Q: What does DD-PBE0 on HSE06 geometries give for an O vacancy neighboring Si substituting for Hf in HfO4Zr [Pc] (polar orthorhombic phase, Hf and Zr in alternate (001) planes, charge -1, spin 1/2, on the O site with 2 Hf and 1 Zr at a mean 2.11 Å, about C1 symmetry, nucleus: Zr with 7 O at 2.09 to 2.29 Å, 3.12 Å from the atom with the most spin)?
A: The ⁹¹Zr nuclear quadrupole coupling constant (NQCC) is 18.6 MHz and the net unpaired spin inside the atomic Voronoi polyhedron is 0.090 electrons.

Task: estimate the hybrid DFT (HSE06) result for Zr substituting for Ga neighboring Li substituting for Ga in β-Ga2O3 (charge 0, spin 1/2, on the Ga site with 4 O at a mean 1.84 Å and the Ga site with 6 O at a mean 2.00 Å, about C1 symmetry, nucleus: Zr with 6 O at 1.92 to 2.29 Å, part of the defect, 4.48 Å from the atom with the most spin).
Answer: ⁹¹Zr nuclear quadrupole coupling constant (NQCC) -52.0 MHz, EFG asymmetry parameter η 0.85 and net unpaired spin inside the atomic Voronoi polyhedron 0.000 electrons

Q: What does hybrid DFT (HSE06) give for interstitial H neighboring an O vacancy in O4SiZr [I41/amd] (charge -2, spin 1/2, about C1 symmetry, nucleus: Zr with 1 H at 1.87 Å and 6 O at 2.23 to 2.66 Å, with the most spin) (remark: not checked against measurements)?
A: The ⁹¹Zr nuclear quadrupole coupling constant (NQCC) is -20.6 MHz and the EFG asymmetry parameter η is 0.86.

Q: What does hybrid DFT (HSE06) give for Y substituting for Zr in baddeleyite (O2Zr) (charge 0, spin 1/2, about C1 symmetry, nucleus: Zr with 7 O at 2.06 to 2.19 Å, 2.19 Å from the atom with the most spin) (remark: a lower, rearranged state exists)?
A: The ⁹¹Zr nuclear quadrupole coupling constant (NQCC) is -28.0 MHz, the EFG asymmetry parameter η is 0.58, the net unpaired spin inside the atomic Voronoi polyhedron is -0.014 electrons, the PAW-sphere s spin population of the atom is -0.003 electrons, the PAW-sphere p spin population of the atom is -0.001 electrons and the integrated d spin density inside the atomic PAW sphere is -0.011 electrons.

Q: What does PBEsol on HSE06 geometries give for Zr substituting for Hf neighboring Sc substituting for Hf in monoclinic HfO2 [P21/c] (charge +1, spin 1, about C1 symmetry, nucleus: Zr with 7 O at 2.04 to 2.28 Å, part of the defect, 4.53 Å from the atom with the most spin)?
A: The ⁹¹Zr nuclear quadrupole coupling constant (NQCC) is -17.8 MHz and the net unpaired spin inside the atomic Voronoi polyhedron is -0.003 electrons.

Q: What does PBEsol on HSE06 geometries give for Zr substituting for Si neighboring Al substituting for Si in alpha-quartz O2Si [P3221] (charge 0, spin 1/2, about C1 symmetry, nucleus: Zr with 4 O at 1.90 to 2.03 Å, part of the defect, 2.03 Å from the atom with the most spin) (remark: HSE06, which gave the structure, may spread the hole too far)?
A: The ⁹¹Zr nuclear quadrupole coupling constant (NQCC) is -16.4 MHz and the net unpaired spin inside the atomic Voronoi polyhedron is -0.003 electrons.

Task: estimate the DD-PBE0 on HSE06 geometries result for Zr substituting for La neighboring N substituting for O in A-La2O3 (charge +1, spin 1/2, on the O site with 6 La at a mean 2.73 Å, about C1 symmetry, nucleus: Zr with 5 O at 2.05 to 2.22 Å and 1 N at 2.34 Å, part of the defect, 2.34 Å from the atom with the most spin) (remark: this charge is never the stable one).
Answer: ⁹¹Zr nuclear quadrupole coupling constant (NQCC) -48.2 MHz and net unpaired spin inside the atomic Voronoi polyhedron -0.013 electrons

Q: What does PBEsol on HSE06 geometries give for Zr substituting for Al neighboring Si substituting for Al in wurtzite AlN (charge 0, spin 1, about C1 symmetry, nucleus: Zr with 5 N at 2.12 to 2.67 Å, part of the defect and with the most spin) (remark: not checked against measurements)?
A: The ⁹¹Zr nuclear quadrupole coupling constant (NQCC) is 15.0 MHz.